Simulation summary

r2SCAN+D3(BJ) gives a neutral vacancy on the Nb sublattice (v_Nb) (next to 3 Nb, 12 V and 1 Zr) in intermetallic ZrNb3V8 in P3m1, #156 (36-atom cell, from the pure elements) a formation energy of 5.90 eV.
rev-vdW-DF2 predicts that a neutral vacancy on the Ge sublattice (VGe) (site 2 of 3) in yttrium copper gallium germanide Y2Cu3GaGe4 in P-4m2, #115 (30-atom cell, from the pure elements) (remark: doubtful: it includes the strain energy of another functional's geometry) has a formation energy of 0.54 eV.
r2SCAN gives neutral antisite Ge on the Sn sublattice (GeSn) (2-fold site) in ordered Sn0.5Ge0.5S0.25Te0.75 in Pm, #6 (32-atom cell, from the pure elements) (remark: doubtful: it includes the strain energy of another functional's geometry) a formation energy of 0.61 eV.
HSE06 gives a neutral La vacancy in CsCl-type LaTl in Pm-3m (32-atom cell, La-rich) (remark: doubtful: it includes the strain energy of another functional's geometry) a formation energy of 1.75 eV.
HSE06 gives a neutral vacancy on the Ba sublattice (VBa) in intermetallic Ba2SrAg6 in P-31m, #162 (27-atom cell, from the pure elements) (remark: doubtful: it includes the strain energy of another functional's geometry) a formation energy of 2.49 eV.
HSE06 gives a neutral Sn-on-Ge antisite in In2SnGeTe4 in P2/m (32-atom cell, from the pure elements) (remark: doubtful: it includes the strain energy of another functional's geometry) a formation energy of -0.51 eV.
SCAN+rVV10 gives neutral antisite Se on the S sublattice (SeS) (next to 3 Sn) in S2Se4Sn2Ta in P3m1, #156 (36-atom cell, from the pure elements) (remark: doubtful: it includes the strain energy of another functional's geometry) a formation energy of 0.28 eV.
PET-OMat-S (machine-learned potential) gives a neutral Cu-on-Ag antisite (site 1 of 4) in Ag7Cu in P-1 (24-atom cell, Cu-rich) a formation energy of 0.35 eV.
HSE06 gives neutral antisite Sc on the Se sublattice (ScSe) (next to 4 Sc and 2 Y) in yttrium scandium selenide YScSe2 in P4/mmm, #123 (32-atom cell, from the pure elements) (remark: doubtful: it includes the strain energy of another functional's geometry) a formation energy of 4.93 eV.
HSE06 gives a neutral vacancy on the S sublattice (VS) in CHfSZr in P-3m1, #164 (32-atom cell, from the pure elements) (remark: doubtful: it includes the strain energy of another functional's geometry) a formation energy of 4.42 eV.
PET-OMat-S (machine-learned potential) predicts that a neutral Co-on-Ag antisite in Co2AgAl2 in R3m (35-atom cell, from the pure elements) has a formation energy of 0.16 eV.
LDA gives neutral antisite Fe on the Ir sublattice (FeIr) in iron iridium silicide Fe3IrSi4 in R3, #146 (32-atom cell, from the pure elements) (remark: doubtful: it includes the strain energy of another functional's geometry) a formation energy of -0.15 eV.
HSE06 gives a neutral vacancy on the B sublattice (VB) (site 3 of 4) in B4GaP5 in R3m, #160 (40-atom cell, from the pure elements) (remark: doubtful: it includes the strain energy of another functional's geometry) a formation energy of 4.05 eV.
SevenNet-0 (machine-learned potential) gives a neutral vacancy on the Sn sublattice (VSn) (5-fold site) in intermetallic AuCuSn3 in P-1, #2 (30-atom cell, from the pure elements) a formation energy of 0.44 eV.
r2SCAN gives a neutral Pd vacancy in CaPdO3 in P6322 (30-atom cell, from the pure elements) a formation energy of 5.37 eV.
PBEsol gives a neutral O vacancy in Ba2TlNbO6 in R-3 (30-atom cell, from the pure elements) a formation energy of 2.24 eV.